Computed values

At the binary-encounter-Bethe (BEB) theory on Hartree-Fock orbitals with an ωB97M-V threshold level, gaseous C2N2 (name: cyanogen) (remark: not checked against measurements) shows an electron ionization (EI) cross-section peak energy of 89 eV.